With DFT (r2SCAN), we obtain for the (110) surface of Ti3Cu2O (#213) a H adsorption energy (r2SCAN) of -1.11 eV, an energy of adsorption of CH3 (r²SCAN meta-GGA) of -0.47 eV and a r²SCAN adsorption energy difference ΔE_H − ΔE_CH3 of -0.63 eV. With DFT (r2SCAN), we obtain for a neutral vacant N site (Va_{N}) in Ba2GeN2 (#135) a M_tot(with vacancy) − M_tot(pristine) of 0.00 μB. Calculations on Zn2Mo3O8 (#186) with r2SCAN+U yield a bulk modulus B of 191 GPa. With DFT (r2SCAN), we obtain for the (102) surface of TaW2Co2NiB3 (#38) a γ_surf of 3.0 J/m². Calculations on FePd6Pt4Cd (#123) with DFT (r2SCAN) yield a calculated density of 14.46 g/cm3, a decomposition energy (negative if stable) of 102 meV/atom, a cohesive energy of 4.54 eV/atom and a N(EF) of 1.05 per eV per atom. With r2SCAN+rVV10, we obtain for the (001) surface of K4Ba8SbAs3O4 (#1) an electron affinity (semilocal DFT) of 0.52 eV and a semilocal ionization energy of 2.06 eV. Calculations on La23TcO25(O2)11F (#6) with DFT (r2SCAN) yield a bulk modulus B of 120 GPa. Calculations on GdCuMg2(BF4)8 (#2) with hybrid DFT (HSE06) yield a calculated energy band gap of 2.8 eV.